Computed values

Zr at the coincidence interface of Cu(111) with Ta-terminated WC-type TaN(0001), most stable site, one solute atom per 0.66 nm², matched at 4:3 surface cells, rotated by 30°, TaN strained by -0.6% and -0.6% by DFT-r2SCAN (remark: an idealized interface, with no sites tried inside the TaN) → shortest Zr-Cu distance from the solute 2.53 Å, shortest Zr-Ta distance from the solute 2.68 Å, Bader charge of the Zr solute 1.34 e, Hirshfeld magnetic moment of the Zr solute 0.00 μB, Voronoi volume of the Zr solute 14.2 Å³